Calculated properties

DFT (r2SCAN) predicts that PaSmO4 in Fd-3m, cubic has a bulk elastic modulus of 201 GPa.